{"compound": "amorphous In-Ga-Zn-O (In:Ga:Zn = 1:2:1)", "system": "In atom (bonded to 6 O; to 5 O without the defect; 3.80 Å from the defect) at interstitial H (charge -1; as a hydroxyl; nearest metals Zn at 2.3 Å, Zn at 2.4 Å, Zn at 2.6 Å, Ga at 2.8 Å and Ga at 3.5 Å)", "method": "r²SCAN", "remark": "not checked against measurements; a learned potential made the glass; metals trap two of the electrons, and in HSE06 such forms are almost never as stable as charge +1; includes a lasting rearrangement of the glass; without the cell's charged background, about 0.2 eV higher per unit of positive charge; with the core hole its sign may differ", "initial-state In 1s core-level binding energy shift relative to the In average in the defect-free film [eV]": -0.21, "initial-state indium 1s core-electron binding energy minus that of the same atom without the defect [eV]": -0.54}
{"compound": "amorphous In-Ga-Zn-O (In:Ga:Zn = 5:1:6)", "system": "In atom (bonded to 5 O; to 6 O without the defect; 3.39 Å from the defect) at interstitial H (charge +1; as a hydroxyl; nearest metals In at 2.6 Å, Zn at 2.7 Å, In at 2.8 Å, In at 2.8 Å and Ga at 2.9 Å)", "method": "r²SCAN", "remark": "not checked against measurements; a learned potential made the glass; without the cell's charged background, about 0.2 eV higher per unit of positive charge; with the core hole its sign may differ", "initial-state In 1s core-level binding energy shift relative to the In average in the defect-free film [eV]": 0.08, "initial-state indium 1s core-electron binding energy minus that of the same atom without the defect [eV]": -0.07}
{"compound": "amorphous In-Ga-Zn oxide (In:Ga:Zn = 4:1:1)", "system": "In atom (bonded to 6 O; 3.09 Å from the defect) at interstitial H (charge -1; as H on metal; nearest metals In at 1.8 Å, In at 3.1 Å, In at 3.4 Å, In at 3.5 Å and In at 3.5 Å)", "method": "r²SCAN", "remark": "not checked against measurements; a learned potential made the glass; usually not the lowest form at this charge; without the cell's charged background, about 0.2 eV higher per unit of positive charge; with the core hole its sign may differ", "initial-state In 1s core-level binding energy shift relative to the In average in the defect-free film [eV]": 0.15, "initial-state indium 1s core-electron binding energy minus that of the same atom without the defect [eV]": 0.07}
{"compound": "amorphous In-Ga-Zn-O (In:Ga:Zn = 2:1:2)", "system": "In atom (bonded to 5 O; 3.91 Å from the defect) at an O vacancy holding one H (charge -1; as H on metal; the missing O was bonded to 3 In and 1 Ga; nearest metals Ga at 1.8 Å, In at 2.2 Å, In at 2.4 Å, In at 2.5 Å and Ga at 3.4 Å)", "method": "r²SCAN", "remark": "not checked against measurements; a learned potential made the glass; it may ionize in a larger cell; metals trap two of the electrons, and in HSE06 such forms are almost never as stable as charge +1; without the cell's charged background, about 0.2 eV higher per unit of positive charge; with the core hole its sign may differ", "initial-state In 1s core-level binding energy shift relative to the In average in the defect-free film [eV]": -0.31, "initial-state indium 1s core-electron binding energy minus that of the same atom without the defect [eV]": -0.29}